DFT results

Li2H3IO6 (Cm) | r2SCAN+D4 | density: 3.67 g/cm³ | energy above competing phases: 7 meV/atom
MoFeP (Pnma) | r2SCAN | density: 8.48 g/cm³ | energy above competing phases: 16 meV/atom | cohesive energy: 5.02 eV/atom | states at Fermi level: 0.37 per eV per atom
Cs2AgBiSe3 (P213) | r2SCAN+rVV10 | density: 5.39 g/cm³ | energy above competing phases: 64 meV/atom | cohesive energy: 3.02 eV/atom
Sc2ZrTi2N5 (Immm), spin-paired calculation | r2SCAN | density: 5.38 g/cm³ | cohesive energy: 6.73 eV/atom | states at Fermi level: 0.299 per eV per atom
Rh2Sn3S3 (R-3) | r2SCAN+rVV10 | density: 6.62 g/cm³ | energy above competing phases: -48 meV/atom | cohesive energy: 4.56 eV/atom
ordered Mg0.5Zn0.5Al2As2Te (Pmc21) | r2SCAN | density: 4.10 g/cm³ | cohesive energy: 3.43 eV/atom
quicklime (P63/mmc) | r2SCAN | density: 2.84 g/cm³ | energy above competing phases: 101 meV/atom | cohesive energy: 5.58 eV/atom; vs measured: CaO (Fm-3m): density 3.3 g/cm³ (298 K), cohesive energy 5.5 eV per atom (from formation heats)
ScCo7Ga16 (I4/mmm) | r2SCAN | density: 6.96 g/cm³ | energy above competing phases: 101 meV/atom | cohesive energy: 3.61 eV/atom | states at Fermi level: 0.37 per eV per atom